Computed values

tin niobium oxide (Sn2Nb2O7) (C2/m), substitutional gallium impurity at the tin site, 25% Ga by HSE06 -> theoretical widest band gap in the vicinity of the Fermi level 1.386 eV, theoretical ε(lowest unoccupied) − ε(highest occupied) 1.386 eV, total spin moment m_s of the cell 1 μ_B [experiment: undoped Sn2Nb2O7 (pyrochlore, Fd-3m): band gap = 2.4 eV]